Simulation summary

When chalcopyrite MgGeAs₂(001) with a cubic ScS(100) overlayer is calculated with r2SCAN+rVV10 with HSE06 band edges (remark: this method failed a lab check: a barrier's change between two metals on one substrate), the n-type Schottky barrier height is 1.23 eV and the p-type Schottky barrier height is 0.28 eV.
We ran r2SCAN with HSE06 band edges on HfSi₂ on top of β-Ga₂O₃(100) (remark: this method failed its lab check) and found that its n-type Schottky barrier height is -0.02 eV and its p-type Schottky barrier height is 4.20 eV.
When trirutile Bi₂MgO₆(100) with a tetragonal Ti₅Si₄(001) overlayer is calculated with r2SCAN+rVV10 with HSE06 band edges (remark: this method failed a lab check: a barrier's change between two metals on one substrate), the n-type Schottky barrier height is -1.08 eV and the p-type Schottky barrier height is 2.15 eV.
When Zr₂Rh on top of SiGe(110) is calculated with r2SCAN with HSE06 band edges (remark: this method failed its lab check), the n-type Schottky barrier height is 0.75 eV and the p-type Schottky barrier height is 0.28 eV.
We ran r2SCAN+rVV10 with HSE06 band edges on P-62m Pd2Ge(10-10) on I-42d CuAlS2(101) (remark: this method failed a lab check: a barrier's change between two metals on one substrate) and found that its n-type Schottky barrier height is 1.93 eV and its p-type Schottky barrier height is 1.21 eV.
We ran r2SCAN+rVV10 with HSE06 band edges on AgMg(110) on HfO2(001) (baddeleyite structure) and found that its n-type Schottky barrier height is 1.27 eV.
When 4H-SiC with a P₀.₇Ti₀.₃O₂.₃₅ overlayer is calculated with r2SCAN with hybrid band edges (remark: a learned potential made the glass; this method failed a lab check: barrier for electrons), the ΔEc (barrier for electrons) is 1.645 eV.
We ran r2SCAN+rVV10 with HSE06 band edges on the La₂SiO₅(1̄01)–Pt(111) interface and found that its n-type Schottky barrier height is 3.82 eV.
We ran r2SCAN+rVV10 with HSE06 band edges on monoclinic InTaO₄(010) with a hcp Er(0001) overlayer (remark: this method failed a lab check: a barrier's change between two metals on one substrate; 4f levels left out) and found that its n-type Schottky barrier height is 1.01 eV and its p-type Schottky barrier height is 4.35 eV.
We ran r2SCAN+rVV10 with HSE06 band edges on orthorhombic LaYO₃(100) with a cubic SrTl(100) overlayer (remark: this method failed a lab check: a barrier's change between two metals on one substrate) and found that its n-type Schottky barrier height is 1.45 eV and its p-type Schottky barrier height is 4.91 eV.
When monolayer MoSe₂ in contact with Td-WTe₂ is calculated with r2SCAN+rVV10 with HSE06 band edges (remark: this method failed a lab check: a barrier's change between two contacts, against spectra), the n-type Schottky barrier height is 0.855 eV and the p-type Schottky barrier height is 0.95 eV.
We ran r2SCAN with HSE06 band edges on HfSi₂ on top of AlGaN₂(0001̄) (remark: this method failed its lab check) and found that its n-type Schottky barrier height is 2.17 eV and its p-type Schottky barrier height is 2.02 eV.
We ran r2SCAN with HSE06 band edges on NbO on top of ZnTe(001) (remark: this method failed its lab check) and found that its n-type Schottky barrier height is 1.49 eV and its p-type Schottky barrier height is 0.47 eV.
We ran r2SCAN with hybrid band edges on InGaP₂ with a SiₓHf₁₋ₓO₂ (x = 0.9) overlayer (remark: a learned potential made the glass; this method failed its lab check) and found that its ΔEc (barrier for electrons) is 3.768 eV and its ΔEv (barrier for holes) is 3.623 eV.
We ran r2SCAN+rVV10 with HSE06 band edges on tetragonal BaTiO₃(110) with a rhombohedral PdCoO₂(011̄2) overlayer (remark: this method failed a lab check: a barrier's change between two metals on one substrate) and found that its n-type Schottky barrier height is 0.20 eV and its p-type Schottky barrier height is 3.08 eV.
When YSi on Si(001), with segregated As is calculated with r2SCAN with HSE06 band edges (remark: this method failed its lab check), the n-type Schottky barrier height is 0.35 eV and the p-type Schottky barrier height is 0.77 eV.